{"formula": "Si(CH3)2(NH2)(NHSiH3) + HF reaction yielding SiF(CH3)2(NH2) + SiH3(NH2) in water", "case": "solutes in molecular (undissociated) form, 1 M in pure water, implicit solvation only", "xc": "LC-ωPBE-D3(BJ)/SMD//B3LYP-D4", "remark": "checked against only a few measurements; the continuum hydrates HF too weakly", "free-energy change ΔG from reactants to products at 25 °C [kJ/mol]": -82.8}
{"formula": "gaseous GaH2(NMe3)⁻", "case": "singlet, anion of: dihydrido(trimethylamine)gallium", "xc": "ωB97X-D3(BJ)", "net Hirshfeld charge on the Ga atom [e]": -0.42, "stockholder (Hirshfeld) charge on each H atom attached solely to the central Ga [e]": -0.26, "Hirshfeld charge on the trimethylamine ligand [e]": -0.05}
{"formula": "5-layer stack of BN in Ab Bc Ab Ca Ab stacking", "case": "stacking sequence read from the bottom up, capital letters denote anions", "xc": "HSE06-D3(BJ) on r²SCAN+rVV10 geometries", "remark": "not checked against measurements", "electrostatic potential step Δφ across the slab (vacuum above minus below) [mV]": -8.8, "vertical electric polarisation P_2D (upwards taken as positive) [pC/m]": -0.078}
{"formula": "gaseous ZnEt2(PMe3)", "case": "name: diethyl(trimethylphosphine)zinc", "xc": "ωB97M-V//ωB97X-D3(BJ)", "remark": "the ion is at best metastable", "Zn 4s character of the added electron's orbital in the dissociated anion [%]": 29, "C 2p character of the added electron's orbital in the dissociated anion [%]": 14, "C 2s character of the added electron's orbital in the dissociated anion [%]": 7, "fraction of the fragmented anion's excess-electron orbital lying outside the occupied free-atom shells [%]": 47, "rms radius of the added electron's orbital after fragmentation of the anion [Å]": 2.8}
{"formula": "silver", "sg": "Fm-3m, cubic", "case": "one hydrogen atom captured by a single vacancy", "xc": "r2SCAN", "remark": "not checked against measurements", "log₁₀ c_v for 50% H trapping at 100 °C (c_v in vacancies per host atom)": -3.4, "log₁₀ c_v for 50% H trapping at 400 °C (c_v in vacancies per host atom)": -2.2, "log₁₀ c_v for 50% H trapping at 800 °C (c_v in vacancies per host atom)": -1.5}
{"formula": "wurtzite-type Al0.83Sc0.17N with indium substituted on 16.7% of the cation sites", "case": "fully relaxed Al32Sc8In8N48 supercell, one special quasi-random structure", "xc": "LDA", "remark": "the same calculation in r2SCAN+rVV10 missed its lab check", "high-frequency relative permittivity ε_∞ perpendicular to c": 5.33, "optical dielectric constant along the c-axis": 5.58}
{"formula": "polar orthorhombic (Pca21) Hf0.5Zr0.5O2 with Y on 6.25% of the cation sites, compensating vacancies on 1.56% of the O sites and uncompensated vacancies on 1.56% of the O sites", "case": "stress-free, one quasi-random Hf15Zr15Y2O62 cell, single domain, axis 1 the long one and 3 along the polarization as counted from fluorite", "xc": "r²SCAN+rVV10", "remark": "not checked against measurements", "stiffness coefficient C44 [GPa]": 85, "stiffness coefficient C55 [GPa]": 80, "stiffness coefficient C66 [GPa]": 117}
{"formula": "aqueous [SnF(OH)3]²⁻", "case": "seesaw, singlet", "xc": "B3LYP-D4/C-PCM with no outer waters", "highest normal-mode frequency (harmonic) [cm⁻¹]": 3794}